We ran r2SCAN with HSE06 band edges on the point defect La_Ba in BaGeTeO₆ (P-6c2) (in the growth that favours it most) and found that its formation energy with Fermi level in mid gap is -0.09 eV.

We ran r2SCAN+rVV10 with HSE06 band edges on Mo on Nb's site in LiNbCl6 (R-3) (in the growth that favours it most) (remark: The perfect crystal gains by a distortion that a defect or a carrier set off in another calculation, so it is probably unstable at 0 K, and these numbers are for the undistorted form) and found that its formation energy with Fermi level in mid gap is 0.96 eV.

When ZnCu₂SiTe₂Se₂ (Fmm2) is calculated with r2SCAN meta-GGA, the rms displacement at 298 K (Si, a) is 0.095 Å, the rms displacement at 298 K (Si, b) is 0.092 Å, the rms displacement at 298 K (Si, c) is 0.090 Å, the rms displacement at 298 K (Te, a) is 0.102 Å, the rms displacement at 298 K (Te, b) is 0.094 Å and the rms displacement at 298 K (Te, c) is 0.095 Å.

When FeRh4PdGa2 (P4/mmm) is calculated with r2SCAN+SOC, the magnetic anisotropy constant is 0.41 MJ/m³, the magnetic anisotropy energy is 0.28 meV per magnetic atom, the magnetic anisotropy field is 1.7 T, the magnetic hardness parameter is 1.16 and the bound on the energy product is 75 kJ/m³.

We ran r2SCAN meta-GGA on Ag₂PdIrBa₆ (R3) and found that its field gradient Vzz (Ir) is -1.04 ×10²¹ V/m², its field gradient's asymmetry (Ir) is 0.00, its quadrupole coupling size (Ir) is 20.6 MHz and its highest NQR line (Ir) is 10.3 MHz.

When CuCeAsH (P-3m1) is calculated with r2SCAN meta-GGA, the field gradient Vzz (Cu) is -1.60 ×10²¹ V/m², the field gradient's asymmetry (Cu) is 0.00, the quadrupole coupling size (Cu) is 8.52 MHz, the highest NQR line (Cu) is 4.26 MHz, the field gradient Vzz (As) is -2.57 ×10²¹ V/m² and the field gradient's asymmetry (As) is 0.00.

When Pt₅Ni (P4/mmm) is calculated with r2SCAN+SOC, the orbital moments (spins along c, Ni) is 0.027 μB and the orbital moments (spins along a, Ni) is 0.005 μB.

We ran r2SCAN+rVV10 on TcLa₆Cl₁₀ (P1) and found that its electrons per atom (filled shells, Cl 3p) is 5.4 and its band centre from the valence band top (filled shells, Cl 3p) is -5.69 eV.